Compound; Space group; System; Theory; Remark; Result; lab value
Ti2SnSiO8; Pmmm; at 16 GPa; DFT-r2SCAN; -; atomic volume 9.7 Å³/atom; -
CdZn2S2Te; P3m1; -; Stillinger-Weber (force field); -; "arithmetic mean of the Voigt and Reuss shear moduli 33.75 GPa; E_VRH 89.82 GPa; elastic stiffness coefficient c11 154.2 GPa; elastic stiffness coefficient c12 74.15 GPa; elastic stiffness coefficient c13 57.28 GPa; elastic stiffness coefficient c33 120.3 GPa"; -
ScTaFe2; Fm-3m; -; SevenNet-l3i5 (machine-learned potential); -; compression modulus 174 GPa; -
ordered Ta0.5Nb0.5WMo; Amm2; -1% [010] uniaxial strain; DFT-PBEsol; -; atomic volume 16.1 Å³/atom; -
MgSnN2; P-6m2; -; PET-OMat-S (machine-learned potential); without LO-TO splitting; highest-frequency Γ mode without LO–TO splitting 553 cm^-1; -
ordered W0.5Mo0.5O3; I4/mmm; -0.75% biaxial strain parallel to (100); DFT-PBEsol; -; "strain-induced change in total energy 2.218 meV per atom; ⟨σ_∥⟩ (tension positive) -3.018 GPa"; -
B2 VMn; -; -; DFT-PBEsol; -; "Poisson's ratio (Voigt–Reuss–Hill average) 0.289; longitudinal acoustic velocity (polycrystalline average) 7.535 km s⁻¹; speed of sound (shear waves, polycrystal) 4.103 km s⁻¹; Debye temperature derived from elastic moduli 605.3 K"; -
NiPt; R-3m; +1% biaxial strain in the (0001) plane; DFT-PBE; -; net magnetic moment μ 0.50 μB per atom; unstrained NiPt (disordered, Fm-3m): saturation moment per atom = 0.25 μB (disordered, vibrating sample magnetometer)
ordered Sn0.75Ge0.25O2; P2; -; DFT-PBEsol; doubtful; hole effective mass (harmonic mean over directions) 2.436 m₀; -
NaCl-type YSe; -; -1.2% biaxial strain parallel to (001); DFT-r2SCAN; -; frequency of the lowest Γ-point optical mode (negative values denote imaginary frequencies) 201.1 cm^-1; -
Zr2Ge2PI; P4mm; -; DFT-PBE; -; atomic volume 21.0 Å³/atom; -
VWTaC3; P3m1; -; DFT-PBE; -; mean density of states in a window of roughly ±0.2 eV centred on E_F 0.481 states/eV per atom; -